[r²SCANh] Fe₃Y [R-3m]: volume per atom = 16.2 Å3/atom